Simulation summary

r2SCAN with HSE06 band edges run on rhombohedral yttrium tungsten oxide Y6WO12 (R-3, no. 148), oxygen self-interstitial (O(i)), optimal growth conditions for forming the defect finished: formation energy at the VBM for charge state +2 = 0.72 eV, formation energy at the VBM for charge state +1 = 1.34 eV, formation energy at the VBM for charge state 0 = 2.48 eV, formation energy at the VBM for charge state -1 = 4.75 eV, formation energy at the VBM for charge state -2 = 6.13 eV
hybrid DFT (HSE06) run on monoclinic calcium manganese hafnium oxide Ca2MnHfO6(001) (P21/c, no. 14), terminated by Ca2O2 over 2 O, from the bulk band edges finished: CBM depth below vacuum = 1.69 eV
DFT (r2SCAN) run on Ba2CaMoO6 (Fm-3m), (111) surface, ending in half a plane of Ca over Ba finished: Δz of surface Ca (positive away from the slab center) = -0.17 Å
hybrid DFT (HSE06) run on hexagonal BaSnSi3O9 (P-6c2, no. 188), aluminum replacing tin (Al(Sn)) (remark: further charges may be stable) finished: E(0/-1) - E_VBM = 0.98 eV, E_CBM - E(0/-1) = 4.82 eV
DFT (r2SCAN) run on monoclinic V2O3(SeO4)2 (C2/c, no. 15), electron self-trapping finished: E_trap = 0.50 eV, depth of the level below the bottom of the conduction band = 1.19 eV, lattice deformation energy = 0.69 eV, hopping energy barrier E_hop = 0.19 eV
hybrid DFT (HSE06) run on HP-bismuth oxide(10-10) (P31c, no. 159), terminated by O over O, from the bulk band edges finished: CBM depth below vacuum = 3.39 eV
PBE0 run on HfO2 (Pca21), vacancy of Hf next to a vacancy of O (remark: v_Hf–v_O(-6) may not be converged; v_Hf(-4) may not be converged; v_Hf can rearrange into a lower defect) finished: binding energy Eb (positive = bound) for V(Hf) (q = -4) + V(O) (q = -2) -> (V(Hf)–V(O)) (q = -6) = -0.47 eV
DFT (r2SCAN) run on 2H-molybdenum disulfide (P63/mmc, no. 194), phosphorus–tantalum complex (P(S)–Ta(Mo)) finished: binding energy Eb (positive = bound) for P(S) (q = -1) + Ta(Mo) (q = -1) -> (P(S)–Ta(Mo)) (q = -2) = -0.72 eV
r2SCAN with HSE06 band edges run on A-type Y2O3 (P-3m1), interstitial Y finished: number of unpaired electrons (q = +3) = 0.00, number of unpaired electrons (q = +2) = 1, number of unpaired electrons (q = +1) = 2, number of unpaired electrons (q = 0) = 1, number of unpaired electrons (q = -1) = 0.00
DFT (r2SCAN) run on cubic molybdenum mononitride (MoN) (Pm-3m, no. 221), (100) surface, terminated by MoN2 over Mo2N finished: work function Φ = 4.70 eV; vs experiment: MoN (phase not stated): work function 5.33 eV (capacitor top electrode material)
DFT (r2SCAN) run on luzonite-type In0.25Ga0.75P(210), terminated by a half-occupied layer of Ga over P finished: unoccupied surface-state position below the conduction band edge = 0.31 eV, isotropic surface stress f (tensile positive) = 1.5 N/m
hybrid DFT (HSE06) run on tetragonal Cu2GaBSe4(101) (I-4, no. 82), terminated by Cu over Se and Cu, from the bulk band edges finished: ionization potential = 5.37 eV
hybrid DFT (HSE06) run on zinc blende gallium arsenide, arsenic–hydrogen complex (As(Ga)–H(i)) finished: E(+1/-1) - E_VBM = 1.11 eV, E_CBM - E(+1/-1) = 0.24 eV
DFT (r2SCAN) run on D022 titanium trialuminide(001) (I4/mmm, no. 139), terminated by TiAl over 2 Al and, on the other side, terminated by 2 Al over TiAl finished: mean surface excess energy per unit area = 1.95 J/m², directionally averaged mean tensile surface stress f = 0.5 N/m
DFT (r2SCAN) run on tetragonal HfTaSn intermetallic (I4/mmm, no. 139), (001) surface, terminated by Hf over Sn finished: surface energy = 1.15 J/m²
DFT (r2SCAN) run on monoclinic calcium orthovanadate (Ca3V2O8) (C2/m, no. 12), (001) surface, terminated by Ca over 3 O finished: surface energy = 0.91 J/m²